Simulation summary

Sc2AlN3 (space group Immm) by DFT (PBE) => bulk modulus 208 GPa
NiPtSi2 (space group P4mm) by DFT (PBEsol) => volume 12.9 Å³ per atom
Al3GaMg2O8 (space group P1), point defect V_Mg⁰ (site 2 of 2), 28-atom cell, from the pure elements by r2SCAN+D4 (remark: doubtful: it includes the strain energy of another functional's geometry) => formation energy 9.01 eV
orthorhombic PtSi (space group Pnma) by optB88-vdW => density of states within about 0.2 eV of the Fermi level 0.236 states/eV per atom
BiSbBr6 (space group C2) by PBE+D3(BJ) => bulk modulus 11 GPa
monoclinic ZrO2 (space group P21/c), point defect V_O⁰ (3-fold site), 24-atom cell, Zr-rich by BLYP => formation energy 0.83 eV
VSSe (space group P63mc), nanosheet, 2 layers by DFT (LDA) => density of states within about 0.2 eV of the Fermi level 0.822 states/eV per atom
Pt2S3Te (space group P3m1), neutral Pt vacancy (next to 3 S and 3 Te), 24-atom cell, from the pure elements by SevenNet-0 (machine-learned potential) (remark: doubtful: it includes the strain energy of another functional's geometry) => formation energy 1.50 eV
Al2InSrSb (space group P3m1) by DFT (PBEsol) => volume 27.5 Å³ per atom
Zr2CN (space group C2/m), (010) surface, 4.9 Å film by PET-OMat-S (machine-learned potential) => surface energy 2.95 J/m²
alpha-quartz GeO2 (space group P3221) by DFT (PBE) => theoretical smallest direct gap 3.536 eV [expt.: band gap 6.6 eV (hexagonal, quartz type)]
Ga2AlNAs2 (space group Imm2), (010) surface, 3.8 Å film by optB88-vdW => electron affinity 3.73 eV